Pb2HfTiO6 in P4/mmm, no. 123, at 2 GPa / GGA-PBEsol / calculated bandgap 1.57 eV
Ba2ZnWO6 (barium zinc tungstate) in Fm-3m, no. 225, +2.4% uniaxial strain along [110], other dimensions held / HSE06@PBE / calculated bandgap 4.78 eV
GePbO2 in P4mm, no. 99 / rev-vdW-DF2 / calculated bandgap 1.05 eV
Ni3Zn3Sn2 in Pmm2 / rSCAN / calculated bandgap 0.00 eV